Within r2SCAN, Mn4Rh4CoIr3Si4 in #215 is found to have a ΔE_f of -0.65 eV/atom.
Within HSE06, the (11-20) Ta3C2 surface in #166 (thickness t = 9.4 Å) is found to have a vacuum work function of 3.48 eV.
Within r2SCAN, the (110) CoAg3Zn4 surface in #123 (thickness t = 6.0 Å) (remark: doubtful) is found to have a near-Fermi-level density of states (DOS, window half-width ≈ 0.2 eV) of 0.377 states/eV per atom.
Within HSE06+D3(BJ), Sb_Se (site 5 of 7) in ordered W0.75Mo0.25Se1.75Te0.25 in #6 (1 out of 28) (remark: doubtful: the cell isn't fully relaxed) is found to have a calculated maximum gap around the Fermi energy of 0.831 eV and a calculated occupied-unoccupied gap of 0.000 eV.
Within PBEsol, Ru5Ni3 in #12 is found to have a V/N of 12.3 Å³/atom.
Within r2SCAN+SOC, Y6CoSn2 in #157 (remark: doubtful: the average over energy may be far from the value at the Fermi level itself, and can even change the other way) is found to have a near-Fermi-level density of states (DOS, window half-width ≈ 0.4 eV) of 1.098 states/eV per atom.
Within GAM, Va_Cr (q = 0) (site 1 of 2) in Ta4Cr2C3 in #156 (supercell size: 36 atoms) is found to have a near-Fermi-level density of states (DOS, window half-width ≈ 0.4 eV) of 0.470 states/eV per atom.
the (110) Cs2RuCl6 surface in #225 (thickness t = 14.3 Å) was studied in PBEsol, where its net magnetization equals 0.22 Bohr magnetons per atom.
Within SOGGA11, BeS in #164 is found to have an electron band mass of 0.51 m₀.
Within PBEsol, Fe_Pt (site 1 of 3) in Co4Pt5Zn in #123 (dopant: Fe, 10%) (remark: doubtful: differences from other cells or methods may come from unequal k-meshes, smearings or other settings) is found to have a cell spin magnetic moment of 19.82 μ_B.
Within vdW-DF-C09, the (110) surface of Zr2AgIn in P4/mmm (6.6 Å film) is found to have a calculated bandgap energy of 0.00 eV.
Ti2CoZn in P4/mmm was studied in PET-OMat-S (machine-learned potential), where its V/N equals 14.3 Å³/atom.
Within r2SCAN, the (100) ordered Cd0.2Hg0.4Zn0.4Te surface in #5 (thickness t = 20.0 Å) is found to have an ionization energy of 5.55 eV.
Within revPBE0, Po substituting for Te (site 2 of 2) in Sn6S2SeTe3 in C2/m (1 in 9) (remark: doubtful) is found to have a calculated maximum gap around the Fermi energy of 0.433 eV and a calculated occupied-unoccupied gap of 0.433 eV.
Within PBEsol, the (100) GeSc2Te4 surface in #119 (thickness t = 14.6 Å) is found to have a surface energy of 0.34 J m-2.
ScVO3 in #148 was studied in HSE06, where its largest local spin magnetic moment μ_spin equals 1.659 μ_B.